First-principles data

monoclinic NbAlO₄ (C2/m), -0.5% uniaxial strain parallel to [001] by DFT (PBE) (remark: doubtful) → directionally averaged hole effective mass (harmonic mean) 2.916 m₀
ZrTi2TaVN5 (Imm2), -4.5% uniaxial strain along [001], other dimensions held by DFT-LDA → DOS near EF (about ±0.2 eV) 0.559 states/eV per atom, maximum spin magnetic moment on a single atom 0.000 μB
AlSc₂N₃ (Immm) by optB88-vdW → computed smallest direct gap 1.641 eV
PbCd5Se6 (P3m1) by DFT (PBE) (remark: doubtful) → directionally averaged hole effective mass (harmonic mean) 2.598 m₀